Q: What does r²SCAN give for the (11-20) Hf3NbAl2C2 surface [P3m1] (thickness t = 8.0 Å)?
A: The electronic DOS in a window of about ±0.2 eV centered on the Fermi energy is 0.540 states/eV per atom.

Task: estimate the GGA-PBEsol result for the (11-20) Zr2S3 surface [R-3] (thickness t = 6.1 Å).
Answer: electronic DOS in a window of about ±0.2 eV centered on the Fermi energy 0.416 states/eV per atom